DFT results

HSE06 gives the (110) surface plane of zinc-blende scandium mononitride (F-43m, cubic) (10.3 Å thick layer) an electron affinity χ of 1.77 eV. LDA predicts that a neutral Sb vacancy defect (Vac_Sb) (next to 1 Al and 3 Ga) in Al2GaSb3 (P3m1, trigonal) (supercell of 24 atoms) (remark: doubtful) has a net spin magnetization integrated over the cell of 0.271 μ_B and a maximum spin magnetic moment on a single atom of 0.017 μ_B. PBE predicts that a neutral Ga-on-Sc antisite in ScGaAlN3 (P3m1) (24-atom cell) has a theoretical widest DOS gap near the Fermi level E_F of 1.142 eV and a theoretical E_LUMO − E_HOMO of 1.142 eV. PBE gives ordered Hf0.25Ti0.75O2 (Pm, monoclinic) an E_f of -3.14 eV per atom. r2SCAN+rVV10 predicts that a free-standing 2D crystal of S4Se2Sn2Ti (Cm, monoclinic) (thickness 1 layer) has a theoretical minimum vertical band gap of 0.917 eV. LDA predicts that a free-standing 2D crystal of F2I2KY (R3m, rhombohedral) (thickness 1 layer) (remark: doubtful) has a work function φ of 6.72 eV. r2SCAN predicts that the (100) surface plane of ordered Hf0.5Ti0.5Si (Pmn21, orthorhombic) (7.4 Å thick layer) has a work function φ of 3.76 eV. PBE predicts that the (100) surface plane of GaO3Sc (C2/m, monoclinic) (6.3 Å thick layer) has an average nearest-neighbor distance of 1.901 angstrom, a film thickness (nucleus to nucleus) of 4.201 angstrom and a shortest nearest-neighbor distance of 1.853 angstrom. PBE predicts that ordered In0.25Ga0.25Al0.5Sb (Cm, monoclinic) has an atomic volume of 31.6 Å³/atom. PW91 gives ordered Ga0.5Al0.5As0.5P0.5 (Pm, monoclinic) a theoretical widest DOS gap near the Fermi level E_F of 1.201 eV and a theoretical E_LUMO − E_HOMO of 1.201 eV. LDA gives PdPtSi2 (Pmn21, orthorhombic) a unit-cell edge length a of 3.515 angstrom, a cell length b of 5.557 angstrom and a c lattice constant of 5.962 angstrom. PET-MAD-S 1.6 (machine-learned potential) predicts that C5Nb2TaW3 (Cm, monoclinic) has a Hill-averaged shear modulus G_H of 137.7 GPa, a Young's modulus (Voigt–Reuss–Hill average) of 353.5 GPa, a highest zone-center phonon frequency of the computed cell of 678.3 cm-1, an energy of mixing ΔE_mix (reference states: Nb3W3C5 and Ta3W3C5, both in space group Cm) of 1.850 meV per atom, a Poisson's ratio (Voigt–Reuss–Hill average) of 0.284 and a longitudinal wave velocity of the polycrystalline aggregate of 5.931 km s⁻¹.